Calculated properties

r2SCAN predicts that NaVO3 in #167 has a net magnetic moment μ of 0.00 μB/atom.
r2SCAN+rVV10 predicts that BaCu(CO3)F2 in #176 has an E_f of -2.36 eV atom⁻¹.
r2SCAN predicts that KRuO3 in #148 has a mass density of 4.29 g/cm³ and a cohesive energy of 4.53 eV atom⁻¹.
r2SCAN+rVV10 predicts that Ta2CSe2 in R-3m has a mass density of 10.13 g/cm³, a decomposition energy (negative if stable) of -64 meV/atom, a cohesive energy of 6.87 eV atom⁻¹ and an electronic DOS g(E_F) of 0.18 per eV per atom.